With scalar-relativistic Hartree-Fock, we obtain for an isolated system of one neutral hafnium atom and one neutral thallium atom (lowest electronic state found, relative to the separated-atom limit) (remark: not checked against measurements; lacks spin-orbit coupling, which matters here) an interaction energy at a separation of 2 Å of 6.859 eV, an interaction energy at a separation of 2.2 Å of 2.947 eV, an interaction energy at a separation of 2.4 Å of 1.074 eV and an interaction energy at a separation of 2.6 Å of 0.185 eV.

With scalar-relativistic Hartree-Fock, we obtain for an isolated system of one neutral technetium atom and one neutral rhenium atom (lowest electronic state found, relative to the separated-atom limit) (remark: not checked against measurements) an interaction energy at a separation of 0.8 Å of 647.1 eV, an interaction energy at a separation of 0.9 Å of 381.8 eV and an interaction energy at a separation of 1 Å of 228.2 eV.

With scalar-relativistic r²SCAN, we obtain for an isolated system of one neutral osmium atom and one neutral mercury atom (lowest electronic state found, relative to the separated-atom limit) (remark: not checked against measurements) an interaction energy at a separation of 1 Å of 340.3 eV and an interaction energy at a separation of 1.1 Å of 214.6 eV.

Calculations on an isolated system of one neutral lanthanum atom and one neutral rhenium atom (lowest electronic state found, relative to the separated-atom limit) with scalar-relativistic CCSD(T) (remark: not checked against measurements; lacks spin-orbit coupling, which matters here; less sure, as one determinant describes the pair poorly) yield an interaction energy at a separation of 2.2 Å of -2.648 eV.